| Compound | Space group | Case | Functional | Cell parameter a [Å] | b [Å] | Unit cell dimension c [Å] | Density [g cm⁻³] | Mean nearest-neighbour distance [Å] | Shortest O–X distance (X in the first shell) [Å] |
|---|---|---|---|---|---|---|---|---|---|
| La₂TaNbO₈ | C2, monoclinic | -1.5% biaxial strain in the (100) plane | PBEsol | 7.170 | 11.21 | 5.051 | 7.092 | 1.977 | 1.853 |